* KCu3Se2 [C2/m, No. 12], holes: r²SCAN+SOC (remark: The undoped crystal's own electrons and holes change the coefficient by 10 μV/K or more up to 10¹⁹ per cm³ at 600 K and up to 10²⁰ at 900 K, and the second set's often at heavier doping and lower temperature too. Those values, of which some even have their sign reversed, hang on the gap, and on giving electrons and holes the same relaxation time. r2SCAN usually makes a gap too narrow. HSE06 gives these bands a gap of 1.02 eV) 600 K Seebeck coefficient when doped to 1e+18 carriers per cubic centimeter -25 uV/K, 600 K Seebeck coefficient when doped to 1e+19 carriers per cubic centimeter 422 uV/K, 600 K Seebeck coefficient when doped to 1e+20 carriers per cubic centimeter 281 uV/K, 600 K Seebeck coefficient when doped to 1e+21 carriers per cubic centimeter 118 uV/K
* filled skutterudite BaRu4P12: r²SCAN resistivity ρ at 300 K 87 μΩ cm
* Cd4SeS3 [R3m, No. 160], conduction-band electrons: HSE06+SOC 900 K Seebeck coefficient when doped to 1e+18 carriers per cubic centimeter -404 uV/K, 900 K Seebeck coefficient when doped to 1e+19 carriers per cubic centimeter -215 uV/K, 900 K Seebeck coefficient when doped to 1e+20 carriers per cubic centimeter -77 uV/K
* AgMg3(CO3)4 [C2, No. 5], at 600 K: r²SCAN lattice thermal conductivity along the a axis 2.2 W m-1 K-1, lattice thermal conductivity along [010] 1.9 W m-1 K-1, lattice part of the thermal conductivity along c 2.5 W m-1 K-1
* TaMoN [P4/nmm, No. 129]: r²SCAN (remark: Its bands change steeply within kT of the Fermi level, as in a semimetal, so the values depend strongly on where the functional puts the bands' edges) (1/ρ)(dρ/dT) at room temperature 0.39 % per K, volume resistivity at 77 K 1.7 μΩ cm, lowest 8 nm nanowire resistivity among the three axes at room temperature 24 μΩ cm, current-weighted electron mean free path at room temperature 15 nm, Drude scattering time τ at room temperature 13 fs, electronic thermal conductivity κe at room temperature estimated using the Wiedemann-Franz law 59 W m-1 K-1
* Cu3Cr8SnS16 [R3m]: r²SCAN rms vibrational amplitude of copper along a single axis at T = 0 K 0.047 Å, rms vibrational amplitude of chromium along a single axis at T = 0 K 0.042 Å, rms vibrational amplitude of tin along a single axis at T = 0 K 0.036 Å, rms vibrational amplitude of sulfur along a single axis at T = 0 K 0.048 Å
* MnFeTi(PO4)3 [R3c, No. 161], at 600 K: r²SCAN+U median mean free path Λ of thermal energy carriers 13 nm, median velocity of the phonons responsible for heat conduction 3.7 km/s, median lifetime of heat-carrying phonons 2.1 ps
* NiCo5O12 [P-1, No. 2]: r²SCAN+U+rVV10 O rms displacement from equilibrium along a, ⟨u_a²⟩^(1/2), at 298 K 0.070 Å, root mean square displacement (RMSD) of O along the crystallographic b axis at 298 K 0.070 Å, rms vibrational amplitude of oxygen in the c direction at 298 K 0.088 Å
* bismuth disulfide [C2/m, No. 12], conduction-band electrons: HSE06+SOC 300 K Seebeck coefficient when doped to 1e+18 carriers per cubic centimeter -522 uV/K, 300 K Seebeck coefficient when doped to 1e+19 carriers per cubic centimeter -325 uV/K, 300 K Seebeck coefficient when doped to 1e+20 carriers per cubic centimeter -141 uV/K, 300 K Seebeck coefficient when doped to 1e+21 carriers per cubic centimeter -26 uV/K
* KZnB3O6 [P-1], holes: r²SCAN+SOC peak thermoelectric power factor per relaxation time at room temperature 12 ×10¹⁰ W/(m K² s), peak thermoelectric power factor per relaxation time at 600 K 17 ×10¹⁰ W/(m K² s), peak thermoelectric power factor per relaxation time at 900 K 17 ×10¹⁰ W/(m K² s)
* LiEuPS4 [I41/acd], at 300 K: r²SCAN lattice thermal conductivity along the a axis 1.3 W m-1 K-1, lattice thermal conductivity along [010] 1.3 W m-1 K-1, lattice part of the thermal conductivity along c 0.97 W m-1 K-1
* Li2CaTa2O7 [Cmcm, No. 63], holes: HSE06+SOC 600 K Seebeck coefficient when doped to 1e+18 carriers per cubic centimeter 834 uV/K, 600 K Seebeck coefficient when doped to 1e+19 carriers per cubic centimeter 636 uV/K, 600 K Seebeck coefficient when doped to 1e+20 carriers per cubic centimeter 438 uV/K, 600 K Seebeck coefficient when doped to 1e+21 carriers per cubic centimeter 246 uV/K